Task: estimate the BLYP result for spodumene (LiAlSi2O6).
Answer: calculated band gap 5.40 eV

Q: What does HSE06 give for beta-iron(II) sulfate?
A: The calculated band gap is 4.06 eV.

Q: What does r2SCAN0 give for AuTeI (P21/c) (on the r2SCAN+rVV10 structure)?
A: The calculated band gap is 2.09 eV.
Experiment gives it an optical gap of 0.9 eV (approximate value, spectral reflectance).

Task: estimate the optB86b-vdW result for chalcocyanite (copper(II) sulfate).
Answer: calculated band gap 0.40 eV